Task: estimate the RPBE//rev-vdW-DF2 result for AlCpCl2 adsorbed on Al-terminated θ-CuAl2(001) (remark: the same calculation in rev-vdW-DF2 missed its lab check).
Answer: surface binding energy of the adsorbate, Eb (negative if bound) -0.79 eV and ΔE_form (ref. Al(s), CH4(g), HCl(g), H2(g)) 3.64 eV

Task: estimate the a collision-limit estimate on ωB97M(2)//PBE0-D3(BJ) result for the gas-phase reaction PbI3 → PbI2 + I (remark: not checked against measurements).
Answer: upper-bound log10 k(p→∞) at 200 °C, with k in s⁻¹ 10.4, upper-bound log10 k(p→∞) at 300 °C, with k in s⁻¹ 11.4 and upper-bound log10 k(p→∞) at 400 °C, with k in s⁻¹ 12.1

Task: estimate the transition-state theory on optB88-vdW//r2SCAN+rVV10 result for bis(ethylcyclopentadienyl)ruthenium adsorbed on a full inhibitor layer of isopropanol (bound by iPrOH → C3H7O* + ½ H2; 3.8 per nm²), less one molecule per cell, on bare Ru(0001) (1.57 nm² cell) (remark: not checked against measurements; with estimated vibrations).
Answer: Arrhenius activation energy for molecular desorption (250 °C) 0.99 eV, base-10 logarithm of the rate constant for desorption of the intact molecule in s⁻¹ at 150 °C 6.7, base-10 logarithm of the rate constant for desorption of the intact molecule in s⁻¹ at 250 °C 9.0 and base-10 logarithm of the rate constant for desorption of the intact molecule in s⁻¹ at 350 °C 10.5

Q: What does r2SCAN+rVV10 give for one Mo atom on a perfect, vacancy-free 1H-MoS2 ML sheet (freestanding) (at the transition state for passing through) (remark: the saddle is unconfirmed)?
A: The sheet deformation energy is 6.88 eV.

Q: What does harmonic transition-state theory on RPBE//rev-vdW-DF2 give for *Al(CH3)2 → *Al(CH3) + *CH3 on the Al-terminated (110) facet of Al3Ta (remark: no saddle was found on the path)?
A: The log10 k_fwd (s⁻¹) at 200 °C is 12.4, the log10 k_fwd (s⁻¹) at 300 °C is 12.7, the log10 k_fwd (s⁻¹) at 400 °C is 12.9 and the lg(k_rev/s⁻¹) at 300 °C, site-normalised, unit coverages is 13.0.

Task: estimate the PBEsol on HSE06 geometries result for the C–N complex (CO–NO) in alpha-quartz SiO2 [P3_221] (charge 0, spin 1/2, about C1 symmetry, nucleus: Si with 3 O at 1.61 to 1.63 Å and 1 N at 1.76 Å, 2.94 Å from the atom with the most spin).
Answer: Voronoi spin population of the atom 0.018 electrons

Q: What does a collision-limit estimate on PBE0-D3(BJ) give for the gas-phase reaction Si(iPr)F3 → SiF3 + iPr (remark: not checked against measurements)?
A: The upper-bound log10 k(p→∞) at 200 °C, with k in s⁻¹ is -21.4, the upper-bound log10 k(p→∞) at 300 °C, with k in s⁻¹ is -14.2 and the upper-bound log10 k(p→∞) at 400 °C, with k in s⁻¹ is -9.2.

Q: What does HSE06-D3//r2SCAN+rVV10 give for HfCl4 adsorbed on Si(100)-(2×1), with one Cl on each dimer atom (coverage 0.85 per nm², intact) (remark: not checked against measurements)?
A: The adsorption energy, negative when adsorption is favourable is -0.44 eV.

Task: estimate the r2SCAN result for the nitrogen-on-oxygen substitutional defect in InGaZnO4 (amorphous, 270 K/ps cooling) (at an O site originally bonded to Ga at 1.90 Å, Zn at 1.98 Å, Zn at 2.05 Å, In at 2.19 Å) (remark: a learned potential made the glass; not checked against measurements, and a related check on crystals missed; the RPA puts such levels lower in energy; one site in one model).
Answer: trap depth Ec − Et (+/−) 0.62 eV

Task: estimate the ωB97M-V//ωB97X-D3(BJ) result for the gas-phase dissociation WO2(NH2)2⁺ → WO2(NH2) + NH2⁺ (remark: not checked against measurements).
Answer: energy of dissociation at 0 K 5.49 eV

Q: What does PW6B95-D3(BJ)//ωB97X-D3(BJ) give for the reactant complex of the gas-phase abstraction Pt(CH3)3Cp + H → Pt(CH2)(CH3)2Cp + H2 (doublet) (remark: not checked against measurements)?
A: The enthalpy at 298 K with respect to the infinitely separated reactants is -0.3 kJ mol⁻¹.

Q: What does HSE06 give for t-Hf0.5Zr0.5O2 (space group P42/nmc) with 12.5% W on the cation sublattice and 6.25% compensating cation vacancies per cation site (stress-free, one quasi-random Zr14Hf12W4O64 cell) (remark: not checked against measurements; the tetragonal cell is distorted, and is tetragonal only on average)?
A: The average high-frequency dielectric constant ε∞ is 4.59.

Q: What does ωB97M-V//PBE0-D3(BJ) give for the gas-phase reaction GeH3(tBu) → GeH4 + Me2C=CH2 (remark: not checked against measurements)?
A: The reaction enthalpy at 298 K is 89.3 kJ mol⁻¹, the reaction Gibbs energy, ΔrG, at T = 298 K and p = 1 bar is 44 kJ mol⁻¹, the reaction Gibbs energy, ΔrG, at T = 500 K and p = 1 bar is 13 kJ mol⁻¹ and the reaction Gibbs energy, ΔrG, at T = 700 K and p = 1 bar is -17 kJ mol⁻¹.

Task: estimate the ωB97M-V//ωB97X-D3(BJ) result for gaseous IrCp(C2Me2) (name: (2-butyne)(cyclopentadienyl)iridium).
Answer: Ir 5d weight in the hole orbital created by vertical ionization 84 %, C 2p weight in the hole orbital created by vertical ionization 14 % and root-mean-square (RMS) radius of the orbital from which the electron is removed in vertical ionization 1.4 angstrom

Q: What does r2SCAN give for an In atom (neighbours O at 2.11, 2.12, 2.17, 2.20, 2.25 and 2.54 Å; nearest metal In at 3.21 Å; 2.58 Å from the defect) at interstitial H (charge +1; as a hydroxyl; nearest metals In at 2.6 Å, In at 2.6 Å, In at 2.6 Å, In at 3.1 Å and In at 3.5 Å) in amorphous In2O3 (remark: not checked against measurements; a learned potential made the glass; without the cell's charged background, about 0.2 eV higher per unit of positive charge; with the core hole its sign may differ)?
A: The In 1s BE shift (initial state only) vs. mean In BE of the defect-free film is 0.39 eV and the initial-state chemical shift of the In 1s XPS binding energy from the same atom's defect-free value is 0.39 eV.

Q: What does r2SCAN-D4//ωB97X-D3(BJ) give for the gas-phase dissociative ionization e⁻ + AuCl(N2) → Au(N2)⁺ (rearranged) + Cl + 2 e⁻ (remark: not checked against measurements)?
A: The thermodynamic energy threshold E_thr at 0 K is 12.72 eV.